First-principles data

| Formula | Space group | Method | Result |
|---|---|---|---|
| Sc2FeCo3 | R-3m | HSE06 | calculated energy gap 0.0 eV |
| In4AlSb5 | Cm | r2SCAN | calculated E_g^dir 0.369 eV |